Computed values

| formula | space group | case | functional | average DOS within approximately ±0.2 eV of the Fermi level [states/eV per atom] | Hill shear modulus [GPa] | VRH-averaged elastic modulus E [GPa] | C11 [GPa] | C12 [GPa] | C44 [GPa] |
|---|---|---|---|---|---|---|---|---|---|
| Ta6PtAl | Pm-3 | on the lattice of V6PtAl | DFT-r2SCAN | 1.050 | 173.0 | 465.6 | 856.6 | 323.8 | 128.7 |